DFT results

BaCr(AsO4)2 (C2/m, monoclinic), evaluated at temperature T = 300 K by r2SCAN+U -> lattice thermal conductivity (a) 2.3 W/(m K), lattice thermal conductivity (b) 3.7 W/(m K), lattice thermal conductivity (c) 1.7 W/(m K)
Ba2SrY2Cu2PtO10 (C2/m, monoclinic), evaluated at temperature T = 600 K by r2SCAN -> lattice thermal conductivity 2.1 W/(m K), isotopically pure lattice thermal conductivity 2.1 W/(m K), lattice thermal conductivity in 100 nm grains 1.8 W/(m K), lattice thermal diffusivity 0.75 mm²/s, isochoric heat capacity 2.80 MJ/(m³ K), heat capacity weighted anharmonic linewidth percent of frequency 4.6